Simulation summary

crystal; space group; system; theory; remark; A_iso(⁵³Cr) [MHz]; chromium-53 anisotropic hyperfine coupling T (A∥ = a_iso + 2T) [MHz]
diamond cubic Si; No. 227; chromium interstitial, charge +1, spin 5/2, about Td symmetry, nucleus: Cr with 10 Si at 2.47 to 2.76 Å, part of the defect and with the most spin; r2SCAN on HSE06 geometries; "transition-metal guests' couplings missed their lab check; the orbital term is left out, and may be large; in a test radical the isotropic part was over 25% off the all-electron value"; 8.11; 0.00